We ran LDA on As2S3 (arsenic trisulfide) in P2_1/m, monoclinic (keeping the Sb2S3 lattice) and found that its calculated band gap is 0.5 eV. Experimentally, unstrained As2S3 (amorphous, glass) has a band gap of 2.5 eV.